{"compound": "Si hopping along O-Si⁴⁺-O in amorphous SiO2, model E (around 32: Si-O-Si 120° and 133°) at +2.0% strain", "method": "PET-MAD (a learned potential)", "reaction energy of the hop [eV]": 0.256, "Em [eV]": 0.967}
{"compound": "a Σ17(410) grain boundary in Cu with S in hole 1 and O for its tight atom", "method": "LDA (SIESTA, on a learned potential's structure, basis: double-ζ polarised)", "RA product [fΩ m²]": 1.445}
{"compound": "O2/Au(111) (clean surface, strain ε = +3%)", "method": "r2SCAN (our DFT code)", "barrier to O2 dissociation [eV]": 0.87, "O2 adsorption energy (dissociative) [eV]": -0.985, "φ of the starting surface before O2 is added [eV]": 5.25}
{"compound": "a-Ti0.50Si0.50/Si contact sample 25 with interstitial Sb in the film (site 1, neighbors: 1 Ti, 8 Si)", "method": "r2SCAN (VASP, relaxed, spin orbit: False)", "segregation energy E_seg from the bulk [eV]": -0.761, "electron Schottky barrier shift ΔφBn [eV]": 0.0752, "dopant-induced volume change [Å³]": 9.76}
{"compound": "S for Si in plane 2 (site 1, with 4 Si as neighbours) at a contact of amorphous Ti0.50Si0.50 on Si, sample 14", "method": "PET-MAD (a learned potential, unrelaxed)", "segregation energy E_seg from the bulk [eV]": -1.20}
{"compound": "oxygen adsorbed on Pt(111)", "method": "r2SCAN (our DFT code, four layers)", "E_ads(O) at 1/4 ML [eV]": -1.22, "adsorption energy E_ads of the O added between 1/4 and 1/2 ML [eV]": -0.682, "ΔE_ads(O, 1/2 → 1 ML) [eV]": 0.524, "O–surface stretching frequency at 1/4 ML [1/cm]": 471}
{"compound": "P for Si in plane 4 (site 1, with 4 Si as neighbours) at a contact of amorphous Ti0.50Si0.50 on Si, sample 7", "method": "r2SCAN (VASP, relaxed)", "segregation energy E_seg from the bulk [eV]": -0.294, "electron Schottky barrier shift ΔφBn [eV]": -0.570, "dopant-induced volume change [Å³]": -1.07}
{"compound": "molecule with the structural formula F3Si-OCH3", "method": "ωB97M-V (PySCF, def2-TZVPD)", "D(Si–O) [eV]": 5.399, "reaction energy with atomic fluorine [eV]": -1.626}
{"compound": "the insertion of AlCl into H3Si-NH2", "method": "HSE06 (PySCF)", "precursor complex binding energy [kJ/mol]": 29.43, "ΔE‡ for insertion [kJ/mol]": 51.55, "energy of reaction [kJ/mol]": -122.51}
{"compound": "a-Ti0.50(Si,Ge)0.50/Si0.5Ge0.5 contact sample 22 with interstitial P in the film (site 1, neighbors: 2 Ti, 5 Ge, 2 Si)", "method": "PET-MAD (a learned potential, unrelaxed)", "segregation energy E_seg from the bulk [eV]": 3.60}
{"compound": "a Σ17(334) grain boundary in Mo with S for its roomy atom and C for its tight atom", "method": "r2SCAN", "segregation energy per point defect [eV]": -1.56, "grain-boundary energy γGB [J/m²]": 0.308, "grain-boundary free volume [Å]": 0.969, "RA product [fΩ m²]": 1.171}
{"compound": "a-Ti0.33Si0.67/Si contact sample 3 with interstitial Sn in the film (site 2, neighbors: 2 Ti, 6 Si)", "method": "HSE06 with spin–orbit coupling (our DFT code)", "segregation energy E_seg from the bulk [eV]": 0.668, "electron Schottky barrier shift ΔφBn [eV]": -0.117}
{"compound": "H hopping along O-Si⁴⁺-O at a thick Si(001)/SiO2 interface, model D (around 16: Si-O-Si 131° and 139°) with charge +1", "method": "r2SCAN (CP2K, relaxed)", "E_f (relative to the atom in c-Si and the same-charge host) [eV]": -1.15, "reaction energy of the hop [eV]": 0.442}
{"compound": "O2 on monolayer osmium supported on rhenium (0001) at a strain of -4.9% and an oxygen coverage of 1/2 monolayer", "method": "PET-MAD (a learned potential)", "barrier to O2 dissociation [eV]": 0.00, "O2 adsorption energy (dissociative) [eV]": -4.92}
{"compound": "wide sample 9 of an amorphous Ti0.50(Si,Ge)0.50 contact on Si0.5Ge0.5 with Ga in place of Si at site 2 of atomic layer 1 (neighboring atoms: 1 Ti, 1 Ge and 3 Si)", "method": "PET-MAD (a learned potential, unrelaxed)", "segregation energy E_seg from the bulk [eV]": -0.18}
{"compound": "Σ9(114) W GB interstitially co-doped with Si (position 1) and C (position 3)", "method": "r2SCAN (CP2K, on a learned potential's structure)", "RA product [fΩ m²]": 1.641}
{"compound": "migration of germanium along the 129° Si(IV)-O-Si(IV) bridge (no. 20) in model G of amorphous SiO2", "method": "PET-MAD (a learned potential)", "reaction energy of the hop [eV]": -0.370, "Em [eV]": 0.23}
{"compound": "(10-13) grain boundary in Ru with a vacancy at the tight site", "method": "r2SCAN (CP2K, on a learned potential's structure)", "RA product [fΩ m²]": 0.5734}
{"compound": "C_Ge at the a-Ti0.50(Si,Ge)0.50/Si0.5Ge0.5 contact (plane 2, site 5, 3 Ge + 1 Si neighbours, wide sample 9)", "method": "r2SCAN", "dopant-induced volume change [Å³]": -14.4, "E_res after dopant removal [eV]": 0.0021, "magnitude of the volume change remaining once the dopant is removed [Å³]": 0.061}
{"compound": "elimination of CO from (H3C)3Si-OCF", "method": "OrbMol (a learned potential, on PBE0 structures)", "activation energy Ea [eV]": 0.715, "reaction energy [eV]": -2.132}
{"compound": "migration of arsenic from the CH2-substituted O site past Si⁴⁺ to O at the interface of Si(111) with SiO2 (model D, Si–O–Si angles of 148° and 131° around site 27)", "method": "PET-MAD (a learned potential)", "formation energy (reference: atom in c-Si) [eV]": 3.94, "reaction energy of the hop [eV]": 1.54}
{"compound": "B hopping along Si³⁺-O-Si³⁺ at a Si(110)/SiO2 interface, model E (across 21: Si-O-Si 139°) with charge +1", "method": "PET-MAD (a learned potential)", "reaction energy of the hop [eV]": 0.124, "Em [eV]": 1.60}
{"compound": "O→Si⁴⁺→O diffusion path of O in +8.0% strained a-SiO2 (structure B, site 30, θ(Si-O-Si) = 128°, 138°)", "method": "HSE06 (VASP, on relaxed structures, test path: True)", "reaction energy of the hop [eV]": -2.90, "Em [eV]": 1.34}
{"compound": "Se for Si in the film (site 1, with 4 Ti and 3 Ge as neighbours) at a contact of amorphous Ti0.62(Si,Ge)0.38 on Si0.5Ge0.5, sample 3", "method": "PET-MAD (a learned potential, unrelaxed)", "segregation energy E_seg from the bulk [eV]": -1.69}